Simulation summary

P-4m2 InAlP<sub>2</sub> doped with 1.4×10²¹ cm⁻³ Be (12.5% of the Al sites), neutral dopants arranged periodically in an ordered alloy, fixed undoped r2SCAN cell, without spin-orbit interaction | LAK on r2SCAN geometries (remark: not checked against measurements) | energy of the conduction valley at 0.21 of the way from Γ to Z relative to the band edge in the undoped host 0.137 eV | change on doping in the energy of the conduction valley at 0.21 of the way from Γ to Z relative to the band edge -0.018 eV | R-valley energy referenced to the CBM in the undoped host 0.324 eV | doping-induced change in the separation of the R conduction valley from the CB minimum -0.069 eV